Simulation summary

We ran LAK on r2SCAN geometries on an O atom (bonded to 2 Ga and 1 Zn at 1.83 to 1.92 Å) in amorphous Ga-Zn oxide (Ga:Zn = 2:1) (defect-free, quenched sample 4) (remark: such values missed their lab check; a learned potential made the glass) and found that its ¹⁷O QCC (C_Q) is 2.82 MHz.

When an O atom (bonded to 2 Ga and 1 Zn; 2.85 Å from the defect) at an O vacancy holding two H (charge +2; as one H on metal and a hydroxyl; the missing O was bonded to 3 Ga; nearest metals Ga at 1.6 Å, Ga at 2.6 Å, Ga at 3.0 Å, Ga at 3.3 Å and Ga at 3.3 Å) in amorphous gallium zinc oxide with an atomic Ga:Zn ratio of 5:1 is calculated with r2SCAN (remark: such values missed their lab check; a learned potential made the glass), the ¹⁷O QCC (C_Q) is -5.71 MHz and the EFG tensor asymmetry is 0.28.

We ran HSE06 on r2SCAN geometries on an O atom (bonded to 1 In, 1 Ga and 1 Zn; 3.37 Å from the defect) at an O vacancy holding one H (charge -1; as H on metal; the missing O was bonded to 1 In and 2 Zn; nearest metals Zn at 1.7 Å, Zn at 1.9 Å, In at 2.3 Å, Ga at 3.3 Å and Ga at 3.7 Å) in amorphous indium gallium zinc oxide with an atomic ratio of In:Ga:Zn = 1:2:1 (remark: such values missed their lab check; a learned potential made the glass; metals trap two of the electrons, and in HSE06 such forms are almost never as stable as charge +1) and found that its ¹⁷O QCC (C_Q) is 4.56 MHz.

We ran LAK on r2SCAN geometries on an O atom (neighbours In at 2.17 Å (which has 5 O), In at 2.27 Å (5 O), In at 2.28 Å (6 O), In at 2.39 Å (5 O); 2.44 Å from the defect) at interstitial H (charge -1; as H on metal; nearest metals In at 1.8 Å, In at 2.1 Å, In at 2.8 Å, In at 2.9 Å and In at 3.5 Å) in amorphous indium gallium oxide with an atomic In:Ga ratio of 3:1 (remark: such values missed their lab check; a learned potential made the glass; usually not the lowest form at this charge) and found that its ¹⁷O QCC (C_Q) is 2.32 MHz and its EFG tensor asymmetry is 0.75.